- hydroxylated α-Al₂O₃(0001) surface bearing 15.3 bridging OH per nm², reaction O-Zr(NMe2)3* + H2O → O-Zr(NMe2)2(OH)* + HNMe2 (co-reactant's ligand exchange; following O-H* + Zr(NMe2)4 → O-Zr(NMe2)3* + HNMe2; the grafted Zr is bonded to one O and two OH of the surface), cell area 1.37 nm²: r2SCAN+rVV10 product bond length r(Zr–O) for the newly formed bond 1.97 angstrom, product bond length r(H–O) for the newly formed bond 0.96 angstrom